DFT results

Within r2SCAN, TaMoS4 (#6) is found to have a DOS within ~0.2 eV of E_F of 0.405 states/eV per atom.

Within vdW-DF-C09, vanadium incorporated on the Si sublattice (site 2 of 2) in HfZrSi2O8 (#8) (12.5% V) is found to have a net magnetic moment of the simulation cell (spin only) of 1 Bohr magnetons and a largest local magnetic moment (spin contribution) of 0.921 Bohr magnetons.

Within PET-OMat-S (machine-learned potential), a neutral Ta vacancy in TaSi2 (P3112) (27-atom cell, Si-rich) is found to have a defect formation enthalpy ΔH_f of 2.28 eV.

Within WC, the (11-20) facet of HgMg3S2Te2 (#156) (6.5 Å film) is found to have an E_vac − E_VBM of 5.55 eV.

Within r2SCAN, B2 AgY is found to have a unit-cell edge length a of 3.628 Å. Measurements on it find a = 3.62 Å (CsCl type, 298 K).

The (10-10) facet of wurtzite boron phosphide (13.9 Å film) was studied in HSEsol, where its E_vac − E_VBM equals 5.41 eV.

Within r2SCAN, Fe incorporated on the Ga sublattice (Fe_Ga) in InGaP2 (#31) (1 in 8) is found to have a unit-cell edge length a of 4.006 Å, a unit cell dimension b of 8.039 Å, a c-axis lattice parameter of 5.670 Å, an average distance from the impurity site to the 4 nearest atoms of 2.357 Å and a ΔV/V (per-atom volumes) of -0.160 %.

Br substituting for Se in Cd2SSe (R-3m) (25% Br) was studied in PBEsol (remark: doubtful), where its DOS within ~0.4 eV of E_F equals 0.095 states/eV per atom.